- SnBiSbTe4 (R3m), sheet, 1 layer: optB88-vdW calculated energy gap 0.7 eV
- ScAlO3 (R3c, #161): vdW-DF-C09 (remark: doubtful: it includes the strain energy of another functional's geometry) ΔHf -3.5 eV per atom
- CaBiS2F, sheet: DFT (PBE) EA 4.2 eV
- A15 V3Si (Pm-3n): PW91 (remark: doubtful) N(E) within ~0.4 eV of EF 1.177 states/eV per atom
- Bi2Se (P-3m1, #164), Se-site P (P_Se) (6-fold site), 1/12 substitution: DFT-LDA N(E) within ~0.4 eV of EF 0.587 states/eV per atom
- Fe2CoAl (P4/mmm, #123): MACE-MPA-0 (machine-learned potential) (remark: doubtful: it relaxed to a cell whose proportions differ from the given one's by over 8%) softest optical mode frequency at q = 0 (negative if unstable) 182.6 cm⁻¹
- rock-salt HfN(0 0 1) surface (Fm-3m, #225), 9.0 Å thick: DFT (PBEsol) work function φ 2.3 eV [experiment: HfN (Fm-3m): work function = 3.7 eV]
- Na2Ti2Sb2O (I4/mmm, #139), Na-site Mg (Mg_Na), 1/10 substitution: DFT (PBEsol) lattice parameter along the a axis 4.098 angstrom, cell length c 16.56 angstrom, mean distance between the dopant and its 6 nearest neighbours 2.864 angstrom, volumetric strain based on volume per atom -0.562 %
- TiW (Cmmm, #65): r2SCAN meta-GGA ΔHf 0.0 eV per atom
- HfTaNbC3(0 1 0) surface (Imm2, #44), 6.7 Å thick: DFT (PBEsol) average nearest-neighbour interatomic distance 2.178 angstrom, slab thickness d between the centres of the outermost atoms 4.604 angstrom, shortest interatomic distance 2.081 angstrom
- CsNaF2 (R-3m): DFT (PBE) elastic modulus C33 51.54 GPa, elastic modulus C44 15.22 GPa, Poisson's ratio (Voigt–Reuss–Hill average) 0.336, isotropic aggregate VP 3.203 km/s, speed of sound (shear waves, polycrystal) 1.594 km/s, Debye temperature from elastic wave velocities 195.8 K
- BaSr2Zr2Nb2O12 (R3m, #160): DFT-LDA electron effective mass m* 0.57 m_e
- BiSbS3, neutral Sb vacancy (V_Sb) in a sheet, 20-atom host supercell: DFT (PBE) (remark: doubtful: the moment doesn't fit the electron count, so bands are partly filled on this k-mesh) net magnetic moment of the simulation cell (spin only) 0.778 μ_B, largest single-site spin moment (m_max) 0.096 μ_B
- Ti2MoSi6 (C222, #21), Mo-site Nb (Nb_Mo), 1/4 substitution: PET-OMat-S (machine-learned potential) substitution energy 0.0 eV
- PbGeSi14 (P-42m, #111), neutral interstitial Cu atom (Cu_i), 32-atom host supercell, chemical potentials taken from the elemental phases: RPBE (remark: doubtful: it includes the strain energy of another functional's geometry) ΔEf 1.5 eV
- In2GaAlN4 (I-4, #82), In-site Pb (Pb_In) (site 1 of 2), 1/8 substitution: PBE+D3 (remark: doubtful) net magnetic moment of the simulation cell (spin only) 0.102 μ_B, largest single-site spin moment (m_max) 0.017 μ_B
- NaLiTa2O6 (R3): DFT (PBEsol) K0 121 GPa
- rutile VO2(1 0 0) surface (P4_2/mnm, #136), 9.1 Å thick: DFT (PBE) (remark: doubtful) work function φ 5.5 eV [experiment: VO2 (P21/c): work function = 4.81 eV]
- MgZnSnSiN4 (I-4): PET-MAD-S 1.6 (machine-learned potential) average volume per atom 12 Å3/atom
- ordered W0.25Mo0.75S2 (Pmm2, #25), neutral Mo vacancy (V_Mo) (site 1 of 3), 24-atom host supercell: PBE+D3(BJ) avg. 1NN radial relaxation around the defect (+ outward, − inward) -0.016 angstrom, largest atomic shift in the host crystal 0.029 angstrom
- CoPd (R-3m), (11-20) surface, 6.7 Å film: DFT (PBE) magnetic moment per atom 1.1 μ_B/atom
- CuZnO2(11-20) surface (P3m1, #156), 6.4 Å thick: DFT (PBEsol) average nearest-neighbour interatomic distance 1.876 angstrom, slab thickness d between the centres of the outermost atoms 4.968 angstrom, shortest interatomic distance 1.816 angstrom
- wurtzite SiGe (P63mc), As substituting for Ge, 1 in 24: DFT (PBE) lattice parameter along the a axis 3.954 angstrom, cell length c 6.480 angstrom, mean distance between the dopant and its 4 nearest neighbours 2.464 angstrom, volumetric strain based on volume per atom 0.151 %
- AgGaSeTe (P3m1, #156): DFT-LDA (remark: doubtful: it includes the strain energy of another functional's geometry) ΔHf -0.1 eV per atom
- GeSb2Se2Te2 (R3m, #160), nanosheet, 2-layer slab: DFT (PBEsol) (remark: doubtful) work function φ 5.7 eV
- ZnTiO2Cl2, Br substituting for Cl (next to 2 Ti) in a sheet, 1 in 8: SCAN (remark: doubtful) EA 5.2 eV
- GaSe, nanosheet: DFT (PBEsol) EA 3.9 eV
- TaN (P63/mmc), (10-10) surface, 5.1 Å film: DFT (PBEsol) N(E) within ~0.2 eV of EF 0.572 states/eV per atom
- Au2S (Pn-3m), neutral Au-on-S antisite, 24-atom cell: PBEsol+D3 (remark: doubtful: the k-mesh, or the interpolation on it, may be too coarse) net magnetic moment of the simulation cell (spin only) 1 μ_B, largest single-site spin moment (m_max) 0.206 μ_B
- In2AlAsSb2(0 1 0) surface (Imm2, #44), 19.8 Å thick: DFT (PBEsol) EA 4.3 eV
- Be2YNbSi2 (P-3m1, #164), neutral Y vacancy (V_Y), 24-atom host supercell: DFT (PBE) avg. 1NN radial relaxation around the defect (+ outward, − inward) 0.003 angstrom, largest atomic shift in the host crystal 0.048 angstrom
- HfSn2S5Se (Cm, #8): PET-OMat-S+D3(BJ) (machine-learned potential) K0 37 GPa